- tetragonal Ac₄Ni₃O₉ in I4mm: HSE06 calculated band gap 1.40 eV
- FeHfI3Cl3 in Pmn21: r2SCAN+rVV10 volume 31.8 Å³/atom